O_i migration in NiSi in Pnma was studied in r2SCAN (remark: not checked against measurements), where its migration barrier for diffusion along [010] (without zero-point energy) equals 0.52 eV and its migration barrier for diffusion along [010] (with zero-point energy) equals 0.49 eV.